Computed values

We ran r2SCAN+SOC on In2AuNi2 (P3m1) (under 16 GPa) and found that its density of electronic states g(E) within roughly 0.2 eV on either side of the Fermi level is 0.452 states/eV per atom.
When Al4CoGd2Si2 (I4/mmm) (under +3% shear between [110] and [001]) is calculated with r²SCAN, the density of electronic states g(E) within roughly 0.2 eV on either side of the Fermi level is 0.305 states/eV per atom, the spin polarization ratio near the Fermi energy is -18.51 % and the maximum site-projected spin moment is 6.864 μB.
When NiMn2Ge (P4/mmm) is calculated with PBEsol+SOC, the density of electronic states g(E) within roughly 0.2 eV on either side of the Fermi level is 0.914 states/eV per atom, the maximum site-projected spin moment is 2.275 μB and the highest atom-resolved orbital moment m_L in absolute value is 0.016 μB.
We ran PBEsol on Sn2Li2La3 (Immm) (lattice parameters set to La3Zn2Sn2 values) and found that its density of electronic states g(E) within roughly 0.2 eV on either side of the Fermi level is 1.099 states/eV per atom.
When GeBiS (C2/m) is calculated with r2SCAN+rVV10, the density of electronic states g(E) within roughly 0.2 eV on either side of the Fermi level is 0.147 states/eV per atom.
When CuTa2 (Fmmm) (lattice parameters set to Ta2Au values) is calculated with PBEsol, the density of electronic states g(E) within roughly 0.2 eV on either side of the Fermi level is 0.733 states/eV per atom and the mean magnitude of the group velocity on the Fermi surface is 4.752 10⁵ m/s.
In the lab, unstrained MnPd (P4/mmm) shows an ordered moment of 4.4 μB (for Mn, neutron diffraction). When B2 MnPd (Pm-3m) (-2% biaxial strain in the (111) plane) is calculated with MS1 (remark: not the ground state), the density of electronic states g(E) within roughly 0.2 eV on either side of the Fermi level is 0.518 states/eV per atom, the spin polarization ratio near the Fermi energy is -41.86 %, the maximum site-projected spin moment is 4.099 μB, the strain energy per atom is 11.26 meV/atom and the average in-plane stress (tensile positive) is -6.502 GPa.
When CrVCaB6 (Imm2) (biaxial ε_∥ = -1.6%, (001) plane) is calculated with r²SCAN, the density of electronic states g(E) within roughly 0.2 eV on either side of the Fermi level is 0.360 states/eV per atom, the strain energy per atom is 6.898 meV/atom and the average in-plane stress (tensile positive) is -7.544 GPa.
When Co7Rh (P-6m2) ((11-20)-plane biaxial strain: +2.4%, cell clamped out of plane) is calculated with HSE06, the density of electronic states g(E) within roughly 0.2 eV on either side of the Fermi level is 0.300 states/eV per atom, the spin polarization ratio near the Fermi energy is -35.94 % and the maximum site-projected spin moment is 2.144 μB.
When A15 Ta3Au (Pm-3n) is calculated with LDA, the density of electronic states g(E) within roughly 0.2 eV on either side of the Fermi level is 1.493 states/eV per atom.
When W2Nb2CN (P3m1) is calculated with OFR2, the density of electronic states g(E) within roughly 0.2 eV on either side of the Fermi level is 0.474 states/eV per atom.
We ran HSE06 on TlV5 (Cmmm) and found that its density of electronic states g(E) within roughly 0.2 eV on either side of the Fermi level is 0.475 states/eV per atom, its G_H is 84.85 GPa, its modulus of elasticity (Hill average) is 219.6 GPa, its Poisson's ratio ν_H in the Hill approximation is 0.294, its polycrystalline longitudinal elastic wave velocity v_l is 5.750 km/s and its polycrystalline transverse sound velocity is 3.107 km/s.
We ran PBEsol on Pt3Ag2IrMo2 (Pmm2) (-3% [001] uniaxial strain, lateral dimensions fixed) and found that its density of electronic states g(E) within roughly 0.2 eV on either side of the Fermi level is 0.869 states/eV per atom, its strain energy per atom is 17.22 meV/atom and its uniaxial stress (+ tensile, − compressive) is -12.88 GPa.
When NiRh5 (Cmmm) is calculated with HSEsol, the density of electronic states g(E) within roughly 0.2 eV on either side of the Fermi level is 1.096 states/eV per atom.
When I (I4/mmm) (under 2 GPa) is calculated with LDA, the density of electronic states g(E) within roughly 0.2 eV on either side of the Fermi level is 0.483 states/eV per atom and the mean magnitude of the group velocity on the Fermi surface is 12.63 10⁵ m/s.
When W2Ta5 (R-3m) is calculated with MS-PBEl, the density of electronic states g(E) within roughly 0.2 eV on either side of the Fermi level is 0.953 states/eV per atom.
We ran r²SCAN on CoHf6Se2 (P-62m) and found that its density of electronic states g(E) within roughly 0.2 eV on either side of the Fermi level is 0.486 states/eV per atom.
We ran r²SCAN on GaFeTi (I4mm) (lattice parameters set to VFeGa values) and found that its density of electronic states g(E) within roughly 0.2 eV on either side of the Fermi level is 0.858 states/eV per atom, its mean magnitude of the group velocity on the Fermi surface is 2.236 10⁵ m/s, its G_H is 83.59 GPa, its modulus of elasticity (Hill average) is 224.4 GPa, its single-crystal elastic constant C11 is 361.6 GPa and its single-crystal elastic constant C12 is 158.3 GPa.
When NbW7 (P4/mmm) (at 12 GPa) is calculated with HISS+SOC, the density of electronic states g(E) within roughly 0.2 eV on either side of the Fermi level is 0.229 states/eV per atom.
When Ca2MgCu4Ga3 (P-4m2) is calculated with r²SCAN, the density of electronic states g(E) within roughly 0.2 eV on either side of the Fermi level is 0.432 states/eV per atom.
We ran HSE06 on Cr4C3O (Cmmm) and found that its density of electronic states g(E) within roughly 0.2 eV on either side of the Fermi level is 0.122 states/eV per atom, its spin polarization ratio near the Fermi energy is 54.51 % and its maximum site-projected spin moment is 2.667 μB.
When ZnScMg2 (I4/mmm) is calculated with PBEsol, the density of electronic states g(E) within roughly 0.2 eV on either side of the Fermi level is 0.449 states/eV per atom.
When CuRuCaSi2 (I-4m2) (biaxial ε_∥ = -1.5%, (001) plane) is calculated with r²SCAN, the density of electronic states g(E) within roughly 0.2 eV on either side of the Fermi level is 0.517 states/eV per atom and the average in-plane stress (tensile positive) is -2.468 GPa.
We ran PBEsol on CdRh2Nd (Pmma) and found that its density of electronic states g(E) within roughly 0.2 eV on either side of the Fermi level is 0.944 states/eV per atom.
We ran HSE06 on Sc2CoO (R-3m) (-1% [0001] uniaxial strain) and found that its density of electronic states g(E) within roughly 0.2 eV on either side of the Fermi level is 0.464 states/eV per atom, its mean magnitude of the group velocity on the Fermi surface is 4.455 10⁵ m/s, its strain energy per atom is 1.062 meV/atom and its uniaxial stress (+ tensile, − compressive) is -2.175 GPa.
We ran r2SCAN-L on ZnNi2RuSc4 (R-3m) and found that its density of electronic states g(E) within roughly 0.2 eV on either side of the Fermi level is 0.603 states/eV per atom.
We ran rVV10 on HfNbSTe3 (P3m1) and found that its density of electronic states g(E) within roughly 0.2 eV on either side of the Fermi level is 0.731 states/eV per atom.
We ran HSE06 on PdPtSi2 (P4mm) (-0.5% uniaxial strain along [100]) and found that its density of electronic states g(E) within roughly 0.2 eV on either side of the Fermi level is 0.132 states/eV per atom, its strain energy per atom is 0.026 meV/atom and its uniaxial stress (+ tensile, − compressive) is -0.238 GPa.
We ran SCAN on Pd3SeS3Te2 (P3m1) and found that its density of electronic states g(E) within roughly 0.2 eV on either side of the Fermi level is 0.448 states/eV per atom.
When Hf3Zr3Ge2Si (P-62m) is calculated with BEEF-vdW, the density of electronic states g(E) within roughly 0.2 eV on either side of the Fermi level is 0.524 states/eV per atom.
We ran HSE06 on Rh3CaGe2 (P6/mmm) (-2% [0001] uniaxial strain) (remark: doubtful: differences from other cells or methods may come from unequal k-meshes, smearings or other settings) and found that its density of electronic states g(E) within roughly 0.2 eV on either side of the Fermi level is 0.272 states/eV per atom.
We ran MN15-L on Ge3Si4C3 (Cm) (remark: doubtful: the k-mesh, or the interpolation on it, may be too coarse) and found that its density of electronic states g(E) within roughly 0.2 eV on either side of the Fermi level is 0.085 states/eV per atom.